Computed values

AgGa4AlS8 (P-42m, no. 111)
functional: PBEsol
static dielectric constant: 9.6

La3YAl4S12 (Pm)
functional: PBEsol
volume: 19.8 Å³ per atom